First-principles data

crystal & case & method & remark & areal density of contacts from the film's O to the electrode's Pt [per nm²] & shortest length of contacts from the film's O to the electrode's Pt [Å] & mean length of contacts from the film's O to the electrode's Pt [Å] & areal density of contacts from the film's Hf to the electrode's Pt [per nm²] & shortest length of contacts from the film's Hf to the electrode's Pt [Å] & mean length of contacts from the film's Hf to the electrode's Pt [Å] \\
\hline
Pt(111)/Pca2_1-Hf$_{0.5}$Zr$_{0.5}$O$_2$(111)/Pt(111) junction in short circuit & 6 cation planes thick, ordered alloy, fcc Pt strained to fit the film, abrupt single-domain model, polarization counted from cubic fluorite, with 1/2 O removed for each outermost cation at its top interface, polarized away from the top interface, at the interface that the polarization points toward & r²SCAN+rVV10 & not checked against measurements & 6.6 & 2.07 & 2.13 & 13.3 & 2.80 & 3.25 \\